Computed values

## Mo (110), bare, bis(cyclopentadienyl)dihydridomolybdenum adsorbed on a full inhibitor layer of (dimethylamino)trimethylsilane (bound by SiMe3(NMe2) → SiC5H14N* + ½ H2; 2.0 per nm²), supercell area of 1.54 nm²
optB88-vdW//r²SCAN+rVV10 results
remark: not checked against measurements; it binds more strongly between the inhibitors
E$_{ads}$ of the molecule (negative = bound): -0.77 eV

## TiN(100) (clean surface), bis(ethylcyclopentadienyl)ruthenium adsorbed on a full inhibitor layer of benzenethiol (bound by PhSH → C6H5S* + ½ H2; 2.8 per nm²), less one molecule per cell,, supercell area of 1.78 nm²
r²SCAN+rVV10 results
remark: not checked against measurements; its electronic state is in doubt
E$_{ads}$ of the molecule (negative = bound): -0.91 eV

## Cu (111), bare, isopropoxodimethylaluminium adsorbed on a full inhibitor layer of butanethiol (bound by BuSH → C4H9S* + ½ H2; 6.1 per nm²), supercell area of 1.48 nm²
r²SCAN+rVV10 results
remark: not checked against measurements
E$_{ads}$ of the molecule (negative = bound): -0.38 eV

## W (110), bare, (cyclopentadienyl)tris(dimethylamido)hafnium adsorbed on a full inhibitor layer of 2,2,6,6-tetramethyl-3,5-heptanedione (enol) (bound by Hthd → C11H19O2* + ½ H2; 1.3 per nm²), supercell area of 1.48 nm²
rev-vdW-DF2//r²SCAN+rVV10 results
remark: not checked against measurements
E$_{ads}$ of the molecule (negative = bound): -0.60 eV

## a-SiO$_2$ with an OH site density of 4.1 sites/nm², tricarbonyl(trimethylenemethane)ruthenium adsorbed on a full inhibitor layer of 2,2,6,6-tetramethyl-3,5-heptanedione (enol) (bound by Hthd + OH* → C11H19O2* + H2O; 1.4 per nm²), supercell area of 1.45 nm²
r²SCAN+rVV10 results
remark: not checked against measurements; one patch of a glass that a learned potential made; the reference layer relaxed to a lower form; the slab has a lower form
E$_{ads}$ of the molecule (negative = bound): -0.55 eV

## OH-terminated a-MoO$_3$ (4.1 OH/nm²) as a model for molybdenum native oxide, tetrakis(dimethylamido)hafnium adsorbed on a full inhibitor layer of acetylacetone (enol) (bound by Hacac + OH* → C5H7O2* + H2O; 4.1 per nm²), less one molecule per cell,, supercell area of 1.46 nm²
optB88-vdW//r²SCAN+rVV10 results
remark: not checked against measurements; includes a rearrangement of the surface; one patch of a glass that a learned potential made; the inhibitor has turned some surface atoms into loose molecules, and may etch
E$_{ads}$ of the molecule (negative = bound): -1.38 eV

## Ru (0001), bare, dicarbonyl(cyclopentadienyl)(ethyl)ruthenium adsorbed on a full inhibitor layer of aniline (bound by aniline → C6H6N* + ½ H2; 1.9 per nm²), supercell area of 1.57 nm²
r²SCAN+rVV10 results
remark: not checked against measurements
E$_{ads}$ of the molecule (negative = bound): -1.94 eV

## a-TiO$_2$ with an OH site density of 4.1 sites/nm², aniline adsorbed, supercell area of 1.46 nm²
rev-vdW-DF2//r²SCAN+rVV10 results
remark: not checked against measurements; one patch of a glass that a learned potential made
E$_{ads}$ of the molecule (negative = bound): -1.12 eV